Computed values

HSE06 hybrid DFT gives Ag₂LiScCl₆ (space group #225) a calculated minimum direct energy gap of 2.982 eV.
r2SCAN meta-GGA gives K₃As₅O₉ (space group #157) an enthalpy of formation of -1.52 eV per atom.
GLLB-SC predicts that SnSi₄C₅ (space group #8) has a hole conductivity effective mass (directional harmonic mean) of 0.663 m₀.
r2SCAN meta-GGA predicts that Rb2Mn6O13 (space group C2/m) has a maximum spin magnetic moment on a single atom of 3.030 μ_B.
GGA-PBEsol predicts that BaCdW2O8 (space group I-4) has a density ρ of 7.127 g cm⁻³, an average nearest-neighbor distance of 1.924 angstrom, a lattice parameter along the a axis of 5.457 angstrom, a unit cell dimension c of 11.66 angstrom and a ⟨d⟩ from the Cd site to its 8 NNs of 2.506 angstrom.
GGA-PBE predicts that Hg₄GeS₆ (space group #9) (+0.75% isotropic strain within the (001) plane) has a mean atomic volume of 25.6 A^3/atom.
r2SCAN meta-GGA gives PtSn₄ (space group #68) (remark: doubtful: it includes the strain energy of another functional's geometry) an enthalpy of formation of -0.23 eV per atom.
GGA-PBEsol predicts that Hg₃S₂Se (space group #44) has a mean atomic volume of 26.5 A^3/atom.
DFT-LDA gives InGa3Al2N6 (space group P3m1) (+2% biaxial strain in the (11-20) plane) a calculated band gap Eg of 0.89 eV.
PET-OMat-S (machine-learned potential) predicts that HfNi₁₂Ga₃ (space group #123) (+1% isotropic strain within the (001) plane) has a ΔE vs. the undeformed cell of 1.402 meV atom⁻¹ and a mean in-plane stress σ∥ (positive = tensile) of 1.858 GPa.
GGA-PBEsol gives RuCoAl2 (space group P4/mmm) an enthalpy of formation of -0.62 eV per atom.
GGA-PBE gives Pt₂Te₃ (space group #166) (under uniaxial strain of +3.6% in the [0001] direction) a calculated band gap Eg of 0.00 eV.